DFT results

Within HISS, trivalent Si center back-bonded to two Si atoms and one O atom near the Si(001)/Al2O3 interface (0.6 Å into the Si from interface 1, the upper (001) face of Si against Al2O3, total charge +1, reaction: Si-H → bare Si + H in a nearby bond) (remark: one path at one site in one model; the same calculation in HSE06 missed its lab check) is found to have a saddle-point energy vs. neutral passivated site plus a hole at EV of Si of 2.23 eV and a final-state energy relative to the neutral passivated site and a hole at the Si valence-band maximum of 1.39 eV.